Simulation summary

We ran rev-vdW-DF2 on CpH adsorbed on Rh(111) precovered with 7.9 CO per nm² (supercell area of 1.01 nm²) and found that its shortest adsorbate-to-substrate C–Rh bond distance is 2.14 Å and its r$_{max}$(C–C), adsorbate-internal bonds is 1.51 Å.
We ran ωB97X-D3(BJ) on the gas-phase reaction Si(CH3)3(NHSi(CH3)3) + Si(O)(OSiH3)2 → Si(CH3)3(NHSi(OSiH3)2(OSi(CH3)3)) (second reactant: a molecular model of a silanone, which is an Si=O; surface modeled: silica) and found that its Si–N interatomic distance for the bond that reacts in the first reactant is 1.73 Å, its first-reactant Mayer bond order for the Si–N bond that undergoes reaction is 1.08 and its Hirshfeld charge of the reaction-site Si atom in the first reactant is 0.42 e.
When tetrakis(dimethylamido)hafnium adsorbed on a full inhibitor layer of 2,2,6,6-tetramethyl-3,5-heptanedione (enol) (bound by Hthd + NH2* → C11H19O2* + NH3; 1.7 per nm²), less one molecule per cell, on amorphous Si3N4 with 4.3 NH2 and 4.3 NH per nm² (1.16 nm² cell) is calculated with r2SCAN+rVV10 (remark: one patch of a glass that a learned potential made; the reference layer relaxed to a lower form; the slab has a lower form), the closest H···H contact between the adsorbed molecule and the surface is 2.06 Å, the z(Hf, precursor) − z(top heavy atom, undisturbed layer) is -0.3 Å and the Bader net charge of the adsorbate is 0.00 e.
We ran rev-vdW-DF2 on CO on O-precovered Mo(110) (11.4 O/nm²) (supercell area of 1.75 nm²) (remark: the layer rearranges into a higher form than its reference, and a lower one may exist; the layer has a lower arrangement that the search missed) and found that its q$_{ads}$ (Bader) is -1.20 e, its adsorption-induced work function change is 0.17 eV and its top harmonic vibrational frequency of the adsorbed species is 1186 1/cm.
When the insertion channel of the gas-phase SiCl$_2$ + SiCl$_4$ reaction leading to Si$_2$Cl$_6$ is calculated with transition-state theory with Eckart tunneling on PW6B95-D3(BJ)//ωB97X-D3(BJ) (remark: the same calculation in ωB97M-V missed its lab check on rates; may be far slower at low pressure), the log10 k at 100 °C (high-pressure limit, k in cm³ molecule⁻¹ s⁻¹) is -21.0, the log10 k at 200 °C (high-pressure limit, k in cm³ molecule⁻¹ s⁻¹) is -19.6, the log10 k at 300 °C (high-pressure limit, k in cm³ molecule⁻¹ s⁻¹) is -18.8 and the log10 k at 400 °C (high-pressure limit, k in cm³ molecule⁻¹ s⁻¹) is -18.1.
We ran HSE06 on r2SCAN geometries (VASP) on As_Si at the (111) extrinsic stacking fault in Si [Fd$\bar{3}$m] (q = +1) (remark: not checked against measurements) and found that its E$_{seg}$ at the site nearest the fault plane, negative for binding is 0.018 eV and its E$_{seg}$ at the most stable site near the fault, negative for binding is -0.016 eV.
Measurements on Ni2Si (Pnma) find a work function of 4.94 eV. We ran optB88-vdW//rev-vdW-DF2 on the (111) surface of Ni2Si [Pnma] (outer planes as cut: Si/Si/Ni2/Si at depths of 0.0/0.2/0.4/0.6 Å, axes: 5.0 × 3.7 × 7.0 Å) (remark: not checked against measurements) and found that its work function Φ is 4.90 eV.
When the reaction C6H15OSi* + H* → C6H16OSi at a full inhibitor layer of butyl(dimethylamino)dimethylsilane (bound by SiMe2(nBu)(NMe2) + H* → SiC6H15* + C2H7N; 2.5 per nm²) on amorphous HfO2 with 6.7 OH per nm² (1.19 nm² cell) is calculated with r2SCAN+rVV10 (remark: crowded by its periodic images; one patch of a glass that a learned potential made), the H–O separation at the saddle point for the bond that forms is 1.23 Å, the d$_{TS}$(O–H) of the bond cleaved in the reaction is 1.18 Å, the d$_{TS}$(O–Hf) of the bond cleaved in the reaction is 2.21 Å, the lower limit on the imaginary-mode wavenumber at the TS is 692 1/cm and the ZPE correction to the barrier is -0.11 eV.
We ran DFT (r2SCAN) on a Zn atom (bonded to 4 O; 3.79 Å from the defect) at an O vacancy holding one H (charge -1; as H on metal; the missing O was bonded to 1 In, 1 Ga and 2 Zn; nearest metals Ga at 1.7 Å, Zn at 1.9 Å, In at 2.4 Å, Zn at 2.5 Å and Ga at 3.5 Å) in InGaZnO$_4$ quenched into the amorphous state at 3 K ps⁻¹ (remark: not checked against measurements; a learned potential made the glass; it may ionize in a larger cell; metals trap two of the electrons, and in HSE06 such forms are almost never as stable as charge +1; without the cell's charged background, about 0.2 eV higher per unit of positive charge; with the core hole its sign may differ) and found that its Zn 1s BE shift (initial state only) vs. mean Zn BE of the defect-free film is 0.02 eV and its Zn 1s binding energy shift without final-state effects, relative to the same atom in the absence of the defect is -0.12 eV.
When a missing aluminum atom (v$_{Al}$) in theta-Al$_2$O$_3$ (charge -2, spin 1/2, on the Al site with 4 O at a mean 1.77 Å, about Cs symmetry, nucleus: Al with 6 O at 1.80 to 2.09 Å, part of the defect, 6.34 Å from the atom with the most spin) is calculated with r2SCAN on HSE06 geometries (remark: the isotropic part lacks core polarization), the isotropic hyperfine parameter a for ²⁷Al is -0.16 MHz and the ²⁷Al dipolar hyperfine coupling b (A$_∥$ = a$_{iso}$ + 2b) is 0.07 MHz.
When the dissociation of adsorbed CH$_3$NH into adsorbed CH$_3$N and H on the N/Ti-terminated TiN(100) surface is calculated with harmonic transition-state theory on RPBE//rev-vdW-DF2, the lg(k$_{fwd}$/s⁻¹) at 200 °C is -1.0, the lg(k$_{fwd}$/s⁻¹) at 300 °C is 1.4, the lg(k$_{fwd}$/s⁻¹) at 400 °C is 3.2 and the log10 of the site-normalized backward rate constant in s⁻¹ at unit coverages, 300 °C is 6.9.
When the reaction Si-O + NH3 → Si-NH2 + H-O of one molecule with one Si-O bond in vitreous MgSiO$_3$ (for one 1.62 Å bond taken as typical, with O (coordinated to 1 Si and 3 Mg, at 80°, 128° and 139° to the bond) displaced from the attacked Si (4-fold coordinated by O)) is calculated with transition-state theory on r2SCAN+rVV10 (remark: not checked against measurements; a learned potential made the glass; other bonds change too; the search is unsure in glasses with a metal; the highest of 3 saddles; counted from a lower form of the glass; no tunnelling or back reaction), the log10 per-bond rate (s⁻¹, equilibrated with 1 bar of gas, 400 °C) is -15.3 and the log10 per-bond rate (s⁻¹, equilibrated with 1 bar of gas, 900 °C) is -6.9.
We ran harmonic transition-state theory on rev-vdW-DF2 on the reaction Co(iPr-amd)2* + O* → Co(iPr-amd)* + CH3CH(CH3)NC(CH3)(O)NCH(CH3)CH3* on Co(0001) (iPr-amd: N,N'-diisopropylacetamidinate) (remark: this method missed its lab check on barriers; the barrier may be far too high, as the path may not begin at the reactant's lowest pose; only an estimate, as no saddle converged) and found that its log10 of the forward rate constant in s⁻¹ at 200 °C, per site at unit coverages is -19.3, its log10 of the forward rate constant in s⁻¹ at 300 °C, per site at unit coverages is -14.0, its log10 of the forward rate constant in s⁻¹ at 400 °C, per site at unit coverages is -10.4 and its log10 of the site-normalized backward rate constant in s⁻¹ at unit coverages, 300 °C is -5.7.
When the ionizing electron–ZnCl$_2$(PH$_3$) collision producing ZnCl$_2$ + PH$_3$⁺ + 2e in the gas phase is calculated with PBE0-D3(BJ)//ωB97X-D3(BJ) (remark: not checked against measurements), the thermochemical onset at 0 K is 10.18 eV.
When the gas-phase addition TS for RuOF$_4$ + CH$_3$OH → Ru(CH$_3$O)(OH)F$_4$ (on the triplet surface) is calculated with ωB97X-D3(BJ) (remark: spin-contaminated), the r_H–O (breaking bond) is 1.30 Å, the Mayer bond order for the H-O bond being cleaved is 0.35, the distance between the Ru and O atoms of the bond being made is 1.96 Å, the Ru–O Mayer bond order (forming bond) is 0.73, the distance between the H and O atoms of the bond being made is 1.17 Å and the H–O Mayer bond order (forming bond) is 0.57.
When the ionizing collision of an electron with a free HfH$_2$F molecule producing HfHF + H⁺ + 2e is calculated with ωB97M-V//ωB97X-D3(BJ) (remark: not checked against measurements; a structure keeps a stray imaginary mode; spin-contaminated), the thermochemical onset at 0 K is 16.62 eV.